{"formula": "pristine Ru(0001)", "case": "surface Ru atom (bonded to H and 9 Ru, and to C of the adsorbate; level with the adsorbate-free surface's top heavy atom; one of 2 alike) beside intact adsorbed MgCp2, adsorption density 0.99 nm⁻²", "xc": "PBEsol ΔSCF on r²SCAN+rVV10 geometries", "remark": "its lab check passed, but had no case like this; partly dissociated, with a bond stretched by over 18%", "Ru 3d5/2 binding energy (referenced to the Fermi level, calibrated to one measured line) [eV]": 279.74, "binding energy offset of the ruthenium 3d5/2 photoemission peak from the substrate's own peak [eV]": -0.26}